Q: What does ωB97M-V/SMD//B3LYP-D4 give for the transition state in the aqueous cleavage of the Ge-O bond of Ge(SiH3)3-OH (a cluster model of SiGe) by HF (3 further explicit waters, etchant at 1 mol/L, direct path with no adduct; at this point: Ge-F forms, Ge-O breaks and 4 H transfers)?
A: The Wiberg bond index (WBI) for the Ge-O bond to the departing group is 0.65, the IAO-derived charge of the germanium center is 0.32 e, the leaving O atom charge (IAO) is -0.82 e and the WBI(Ge–F, forming) is 0.04.

Task: estimate the ωB97M-V/SMD//B3LYP-D4 result for the second intermediate in the aqueous cleavage of the Ge-O bond of Ge(OH)3-OSiH3 (a cluster model of SiGe's oxide) by OH⁻ (6 further explicit waters, etchant at 1 mol/L, associative path; at this point: adduct).
Answer: Wiberg bond index (WBI) for the Ge-O bond to the departing group 0.52, IAO-derived charge of the germanium center 1.71 e and leaving O atom charge (IAO) -1.00 e

Q: What does ωB97M-V/SMD//B3LYP-D4 give for the second saddle point along the aqueous acid-hydrolysis pathway for Ge-O bond scission in Ge(SiH<sub>3</sub>)<sub>3</sub>-OH by H<sub>3</sub>O⁺ (SiGe cluster model) (3 further explicit waters, etchant at 1 mol/L, associative path; at this point: Ge-O breaks and H transfer)?
A: The Wiberg bond index (WBI) for the Ge-O bond to the departing group is 0.09, the IAO-derived charge of the germanium center is 0.27 e and the leaving O atom charge (IAO) is -0.76 e.

Q: What does ωB97M-V/SMD//B3LYP-D4 give for the reaction intermediate for cleavage of the Ge–O bond in GeH(SiH<sub>3</sub>)<sub>2</sub>-OH (SiGe cluster model) by HF in aqueous solution (3 further explicit waters, etchant at 1 mol/L, associative path; at this point: adduct)?
A: The Wiberg bond index (WBI) for the Ge-O bond to the departing group is 0.16, the IAO-derived charge of the germanium center is 0.50 e, the leaving O atom charge (IAO) is -0.76 e and the bond order (Wiberg) of the new Ge–F linkage is 0.47.

Q: What does ωB97M-V/SMD//B3LYP-D4 give for TS1 for H<sub>3</sub>O⁺ acid hydrolysis of the Ge-O bond in Ge(SiH<sub>3</sub>)<sub>3</sub>-OH, a SiGe cluster model, in water (3 further explicit waters, etchant at 1 mol/L, associative path; at this point: Ge-O forms and H transfer)?
A: The Wiberg bond index (WBI) for the Ge-O bond to the departing group is 0.61, the IAO-derived charge of the germanium center is 0.28 e and the leaving O atom charge (IAO) is -0.75 e.

Task: estimate the ωB97M-V/SMD//B3LYP-D4 result for the first intermediate in the aqueous cleavage of the Ge-O bond of Ge(OH)3-OSiH3 (a cluster model of SiGe's oxide) by acid hydrolysis with H3O⁺ (4 further explicit waters, etchant at 1 mol/L, associative path; at this point: adduct).
Answer: Wiberg bond index (WBI) for the Ge-O bond to the departing group 0.61, IAO-derived charge of the germanium center 1.74 e and leaving O atom charge (IAO) -0.98 e